Calculated properties

O vacancy with added NH near the a-Al₂O₃/a-InGaZn₄O₇ interface, at a depth of 0.2 Å in amorphous Al₂O₃ from interface 1 by DFT-r2SCAN (remark: one site in one model; one charge is only metastable; the glass itself may hold the carrier; the passivant doesn't stay bonded at the defect; the same calculation in HSE06 missed its lab check) => thermodynamic transition level ε(-1/-2) relative to the valence band maximum of amorphous InGaZn₄O₇ 1.44 eV
an O vacancy with added 2 H near the interface of amorphous HfO2 on amorphous InGaZn4O7, 1.8 Å into the amorphous InGaZn4O7 from interface 1 by TASK (remark: one site in one model; one charge is only metastable; the glass itself may hold the carrier; its depth differs with its charge; the same calculation in HSE06 missed its lab check) => thermodynamic transition level ε(+2/+1) relative to the valence band maximum of amorphous InGaZn₄O₇ 3.18 eV, thermodynamic transition level ε(+2/0) relative to the valence band maximum of amorphous InGaZn₄O₇ 2.57 eV